{"formula": "NaCl-type GaN with 16.7% Be and 16.7% Hf substitution on the cation sublattice", "case": "stress-free, one quasi-random Ga32Be8Hf8N48 cell", "xc": "DFT (LDA)", "remark": "the same calculation in r2SCAN+rVV10 missed its lab check", "energy above the wurtzite phase [meV per formula unit]": 534.4}
{"formula": "C on O's site with added H near the interface of amorphous HfO2 on amorphous InGaZnO4", "case": "6.7 Å into the amorphous InGaZnO4 from interface 1", "xc": "DFT (r2SCAN)", "remark": "one site in one model; shallow levels aren't counted; the passivant doesn't stay bonded at the defect; a nearby site is lower; a lower state of another sort isn't counted; includes a wider rearrangement of the stack", "Fermi-level-independent charge state in the band gap of amorphous InGaZnO₄ [e]": 7}
{"formula": "the reaction Ti(CH3)* → Ti(CH2)* + H* on Si/Ti-terminated Ti5Si3(0001)", "xc": "RPBE//rev-vdW-DF2", "remark": "this method puts whole depositions too far uphill; the program warned about an electronic state", "reaction energy for separately adsorbed reactants and products [eV]": -0.61}
{"formula": "surface step CpAlH2(a) → AlH₂(a) + Cp(a) on a CoAl(110) slab terminated by both Al and Co", "xc": "rev-vdW-DF2", "remark": "this method missed its lab check; an adsorbate's ring lies on the surface, and has nearly left its metal; the program warned about an electronic state", "activation barrier relative to the adsorbed reactant [eV]": 0.64}
{"formula": "lone Au atom adsorbed on W(110) with both in-plane lattice constants expanded by 3%", "xc": "DFT (PBEsol)", "remark": "the same calculation in r2SCAN+rVV10 missed its lab check on metal adatoms", "atomic adsorption energy with respect to the isolated atom (negative means binding) [eV]": -4.226}
{"formula": "tetragonal SrTiO₃", "sg": "I4/mcm", "case": "point defect Zn(Ti), net spin 0 μB at charge 0 and 1 μB at charge -1", "xc": "HISS", "remark": "one charge is never the lowest (negative U); one vibration describes it poorly; depends on the cell's size; may include a distortion of the host itself; such barriers missed their lab check, and real ones can be far lower", "ΔEb for hole capture, q = -1 (classical, from potential energy curves along the configuration coordinate) [eV]": 0.48}
{"formula": "β-Si₃N₄", "sg": "P6₃/m", "case": "Al(Si)–v(N) complex, on the N site with 3 Si neighbours at a mean 1.74 Å, net spin 1 μB at charge -1 and 0 μB at charge -2", "xc": "hybrid DFT (HSE06)", "remark": "the pair isn't bound at some charges", "configuration coordinate displacement ΔQ for the -1/-2 transition [amu^½ Å]": 1.48, "largest shift in atomic position between the relaxed -1 and -2 charge states [angstrom]": 0.18}
{"formula": "aqueous conversion of [Ge(C2H3NO2)(OH)3]⁻ (trigonal bipyramidal, singlet, ligand bound by 1 O on N and 1 carbonyl O) to [Ge(C2H4NO2)(OH)4]⁻ (trigonal bipyramidal, singlet, ligand bound by 1 O on N, protonated at amide N)", "case": "balanced by liquid water; ligand, in any protonation state: acetohydroxamate", "xc": "ωB97M-V/SMD//B3LYP-D4 with no outer waters", "remark": "not checked against measurements", "standard Gibbs energy difference (products − reactants) at 25 °C [kJ mol⁻¹]": 17.5}
{"formula": "self-trapped holes (a peroxide at charge +2) in amorphous Ga-Zn oxide (Ga:Zn = 5:1)", "case": "mean over sites at the top of the valence band", "xc": "HSE06 (relaxed in HSE06)", "remark": "a learned potential made the glass; not checked against measurements, and a related check on crystals missed", "effective U of the defect [eV]": -0.59}
{"formula": "AlH3(N(CH3)3) adsorbed on Al-terminated γ-TiAl(110) precovered with 3.7 CH3CH(CH3)O per nm²", "case": "1.37 nm² cell", "xc": "RPBE//rev-vdW-DF2", "remark": "the same calculation in rev-vdW-DF2 missed its lab check on clean surfaces; the layer rearranges into a higher form than its reference, and a lower one may exist; it may split as it lands; the search may have missed a lower arrangement of the layer", "adsorption energy ΔE_ads (exothermic negative) [eV]": 1.38, "change in adsorption energy relative to the clean surface (positive = weaker binding) [eV]": 2.41}
{"formula": "diamond cubic Si", "case": "Ge(Si)–S(Si) complex, net spin 0 μB at charge +2 and 1 μB at charge +1", "xc": "hybrid DFT (HSE06)", "remark": "such energies were too low in their lab check", "Eem^vert (e⁻ capture, initial q = +2) [eV]": 0.56, "vertical defect-to-conduction-band transition energy, initial charge +1 [eV]": 0.78, "vertical emission energy for radiative hole capture at charge state +1 [eV]": 0.36, "vertical hole photoionization energy of the defect in charge state +2 [eV]": 0.58}
{"formula": "amorphous In-Ga-Zn oxide (In:Ga:Zn = 1:4:1)", "case": "Ga atom (bonded to 4 O; 3.18 Å from the defect) at an O vacancy holding one H (charge +1; as H on metal; the missing O was bonded to 1 In and 3 Ga; nearest metals Ga at 1.9 Å, Ga at 2.1 Å, Ga at 2.5 Å, In at 2.5 Å and Ga at 3.2 Å)", "xc": "DFT (r2SCAN)", "remark": "such values missed their lab check; a learned potential made the glass", "C_Q (e²qQ/h) of ⁷¹Ga [MHz]": 15.6, "quadrupole asymmetry parameter η": 0.71}
{"formula": "hydroxylated (101) face of α-cristobalite SiO₂ with 4.9 OH nm⁻² present as single silanols", "case": "band of the Si-O stretch of OH bonded to Si (mixed with the bend of OH bonded to Ge; motion of the slab's own bonds; 4 modes per cell) at the reacting site before the step Ge-O-H* + Hf(NMe2)4 → Ge-O-Hf(NMe2)3* + HNMe2 (earlier: GeCl4 binds at O-H and loses Cl as HCl, then H2O replaces the grafted group's Cl with OH, releasing HCl (three times)), 1.6 nm² cell", "xc": "r2SCAN+rVV10", "remark": "such values missed their lab check in r2SCAN+rVV10", "harmonic vibrational frequency (intensity-weighted average) [cm-1]": 925, "harmonic frequency with H replaced by D [cm-1]": 879}
{"formula": "anatase TiO2", "sg": "I41/amd", "case": "N on O's site next to Y on Ti's site, charge -1, spin 1/2, about C2v symmetry, nucleus: Y with 5 O at 2.12 to 2.24 Å and 1 N at 2.34 Å, part of the defect, 2.34 Å from the atom with the most spin", "xc": "DD-PBE0 on HSE06 geometries", "remark": "this charge is never the stable one", "Voronoi atomic spin population ρ [electrons]": 0.008}
{"formula": "single hydrogen atom at an oxygen vacancy site in a-SnO₂", "xc": "DFT (r2SCAN)", "remark": "a learned potential made the glass; not checked against measurements", "standard deviation over sites of the reaction energy per H for filling the vacancy from H₂ gas, charge state 0 empty and +1 filled, Fermi level at the CBM [eV]": 0.87, "standard deviation over sites of the reaction energy per H for filling the vacancy from H₂ gas, charge state +2 empty and +1 filled, Fermi level at the CBM [eV]": 0.50}
{"formula": "a-InGaZnO (In:Ga:Zn = 2:1:2)", "case": "Ga atom (bonded to 4 O; 3.42 Å from the defect) at an O vacancy holding one H (charge +1; as H on metal; the missing O was bonded to 3 In and 1 Zn; nearest metals In at 1.8 Å, Zn at 2.0 Å, In at 2.2 Å, Ga at 3.5 Å and Zn at 3.7 Å)", "xc": "DFT (r2SCAN)", "remark": "not checked against measurements; a learned potential made the glass; includes a lasting rearrangement of the glass; without the cell's charged background, about 0.2 eV higher per unit of positive charge; with the core hole its sign may differ", "initial-state Ga 1s binding energy relative to the average for gallium in the defect-free film [eV]": 0.07, "initial-state Ga 1s core-level shift (CLS) from the same atom's binding energy in the pristine structure [eV]": -0.01}
{"formula": "2H-MoTe₂:F (P63/mmc, [F] = 5.4×10²⁰ cm⁻³, 2.08% of Te sites)", "case": "bulk layered crystal, periodic array of neutral dopants, at the undoped r2SCAN+rVV10 lattice, site symmetry m, no spin-orbit coupling", "xc": "LAK on r2SCAN+rVV10 geometries", "remark": "not checked against measurements; another form is close in energy, and other methods may prefer it", "electron–dopant coupling strength (RMS matrix element × cell volume, Δk = 0.59 Å⁻¹, 0.02 eV from the CB edge) [eV Å³]": 9}
{"formula": "single interstitial Ni atom in a-SrTiO₃", "case": "charge +1, Fermi level at mid-gap, mean over cells' lowest sites", "xc": "DFT (r2SCAN)", "remark": "not checked against measurements; a learned potential made the glass", "solution energy with bulk nickel as the reference state [eV]": 0.53, "E_sol vs. isolated Ni atom [eV]": -4.06}
{"formula": "amorphous In-Ga-Zn oxide (In:Ga:Zn = 3:1:2)", "case": "Zn atom (bonded to 4 O; 3.25 Å from the defect) at an O vacancy (charge 0; the missing O was bonded to 3 In and 1 Ga; nearest metals In at 1.9 Å, In at 2.1 Å, In at 2.3 Å, Ga at 2.9 Å and Zn at 3.3 Å)", "xc": "DFT (r2SCAN)", "remark": "such values missed their lab check; a learned potential made the glass", "C_Q(⁶⁷Zn) [MHz]": 8.8, "quadrupole asymmetry parameter η": 0.78}
{"formula": "Ru(0001) + 1/4 ML O (hcp hollows, 2×2)", "case": "band of the umbrella of CH3 bonded to Pt (the higher in wavenumber of 2 such; one mode per cell) at the reacting site after the step Pt(MeCp)Me3 → C9H15Pt* + H* (Pt(MeCp)Me3 dissociates at a C-H bond of the ring's methyl), 1.0 nm² cell", "xc": "DFT (PBEsol)", "remark": "not checked against measurements; the product may have lower forms", "integrated IR absorption intensity per cell, polarised along the surface normal [km/mol]": 22}
{"formula": "amorphous In-Ga oxide (In:Ga = 1:1)", "case": "Ga atom (bonded to 5 O; 3.70 Å from the defect) at an O vacancy holding two H (charge 0; as two H on metals; the missing O was bonded to 3 Ga; nearest metals Ga at 1.6 Å, Ga at 2.1 Å, Ga at 2.4 Å, In at 3.3 Å and Ga at 3.4 Å)", "xc": "DFT (r2SCAN)", "remark": "such values missed their lab check; a learned potential made the glass; includes a lasting rearrangement of the glass", "C_Q (e²qQ/h) of ⁷¹Ga [MHz]": -26.8, "quadrupole asymmetry parameter η": 0.79}
{"formula": "cubic PtAl₂", "sg": "Fm-3m", "case": "point defect Pᵢ, most stable site, P takes a site of Pt and pushes that atom out, P next to 8 Al, host Pt displaced off the lattice sites, P taken from P2 gas", "xc": "r2SCAN+rVV10 on rescaled r2SCAN geometries", "remark": "not checked against measurements; the lowest interstitial has a host atom off its site, which may take a high barrier to reach; in the undisturbed crystal it would dissolve less, bind to vacancies much more strongly and perhaps move faster", "solution energy without ZPE correction [eV]": -1.16, "E_sol incl. r2SCAN ZPE [eV]": -1.14}
{"formula": "regular Si atom (as a self-trapping site) near the interface of amorphous SiO2 on amorphous InGaZnO4", "case": "0.4 Å into the amorphous SiO2 from interface 2, at a site bonded to 4 O", "xc": "hybrid DFT (HSE06)", "remark": "one site in one model", "total spin moment in charge state 0 [μB]": 0.00}
{"formula": "a-InGaZnO (In:Ga:Zn = 3:2:1)", "case": "O atom (bonded to 2 In, 1 Ga and 1 Zn at 1.97 to 2.19 Å), defect-free, quenched sample 6", "xc": "HSE06 on r2SCAN geometries", "remark": "such values missed their lab check; a learned potential made the glass", "oxygen-17 quadrupolar coupling C_Q [MHz]": 1.84}
{"formula": "V_O + F near the interface of m-HfO₂(001) on amorphous SiO₂", "case": "0.8 Å into the monoclinic HfO2 from interface 2", "xc": "hybrid DFT (HSE06)", "remark": "one site in one model; this method missed its lab check", "isotropic Hf-177 hyperfine coupling constant of the atom with the largest spin density, charge state 0 [MHz]": 218.7}
{"formula": "periclase (MgO)", "case": "point defect Rh(Mg), net spin 1 μB at charge 0 and 2 μB at charge -1", "xc": "hybrid DFT (HSE06)", "remark": "the carrier changes its orbital on the way; from an extrapolated curve; such barriers missed their lab check, and real ones can be far lower", "ΔEb for hole capture, q = -1 (classical, from potential energy curves along the configuration coordinate) [eV]": 1.41}
{"formula": "amorphous oxide of In and Ga in the atomic ratio 1:5", "case": "Ga atom (bonded to 4 O at 1.82 to 1.88 Å) (the lower in coupling of 2 such), defect-free, quenched sample 5", "xc": "HSE06 on r2SCAN geometries", "remark": "such values missed their lab check; a learned potential made the glass", "C_Q (e²qQ/h) of ⁷¹Ga [MHz]": 14.9}
{"formula": "the gas-phase ligand exchange SiH2F2 + AlH3 → SiH3F + AlH2F", "xc": "transition-state theory with Eckart tunneling on PW6B95-D3(BJ)//ωB97X-D3(BJ)", "remark": "not checked against measurements; overstated, as the saddle lies below the reactants", "log10(k∞/cm³ molecule⁻¹ s⁻¹) at 100 °C": -11.4, "log10(k∞/cm³ molecule⁻¹ s⁻¹) at 200 °C": -11.8, "log10(k∞/cm³ molecule⁻¹ s⁻¹) at 300 °C": -12.0, "log10(k∞/cm³ molecule⁻¹ s⁻¹) at 400 °C": -12.1}
{"formula": "Ga₂O₃ in the amorphous phase", "case": "O atom (bonded to 3 Ga; 3.56 Å from the defect) at interstitial H (charge +1; as a hydroxyl; nearest metals Ga at 2.4 Å, Ga at 2.4 Å, Ga at 2.6 Å, Ga at 2.7 Å and Ga at 3.4 Å)", "xc": "DFT (r2SCAN)", "remark": "not checked against measurements; a learned potential made the glass; without the cell's charged background, about 0.2 eV higher per unit of positive charge; with the core hole its sign may differ", "initial-state O 1s binding energy relative to the average for oxygen in the defect-free film [eV]": -0.44, "initial-state O 1s core-level shift (CLS) from the same atom's binding energy in the pristine structure [eV]": 0.29}
{"formula": "amorphous oxide of In and Zn in the atomic ratio 1:5", "case": "Zn atom (bonded to 5 O; to 4 O without the defect; 2.73 Å from the defect) at interstitial H (charge +1; as a hydroxyl; nearest metals Zn at 2.4 Å, Zn at 2.5 Å, Zn at 2.5 Å, Zn at 2.6 Å and Zn at 2.6 Å)", "xc": "HSE06 on r2SCAN geometries", "remark": "such values missed their lab check; a learned potential made the glass; includes a lasting rearrangement of the glass", "C_Q(⁶⁷Zn) [MHz]": 15.9}
{"formula": "amorphous oxide of Ga and Zn in the atomic ratio 2:1", "case": "Ga atom (bonded to 5 O at 1.83 to 2.19 Å), defect-free, quenched sample 4", "xc": "HSE06 on r2SCAN geometries", "remark": "such values missed their lab check; a learned potential made the glass", "C_Q (e²qQ/h) of ⁷¹Ga [MHz]": -25.5}
{"formula": "surface reaction RuH₂_ads → RuH_ads + H_ads on RuAl(110), Al/Ru termination", "xc": "rev-vdW-DF2", "transition-state Ru–H bond length for the bond being broken [angstrom]": 1.97, "TS imaginary mode frequency with a frozen slab (absolute value) [cm-1]": 308, "Bader charge on the adsorbate in the transition state (net) [e]": -1.17, "zero-point energy correction to the forward activation energy [eV]": -0.04}